First-principles data

Task: estimate the HSE06 result for Ge(Mg) in rock salt MgO (1 of 27 replaced).
Answer: calculated largest gap near EF 3.885 eV and calculated E_gap (HOMO-LUMO) 3.885 eV
As measured, undoped MgO (Fm-3m) has a band gap of 7.6 eV.

Q: What does r²SCAN give for ordered ZnSe0.5Te0.5 [No. 122]?
A: The calculated largest gap near EF is 1.730 eV and the calculated E_gap (HOMO-LUMO) is 1.730 eV.
Measurements on ZnSe0.5Te0.5 (alloy, F-43m) find a band gap of 2.12 eV.